First-principles data

r2SCAN+rVV10 run on SrI2·6H2O in P321, (11-20) slab finished: surface energy = 0.31 J/m²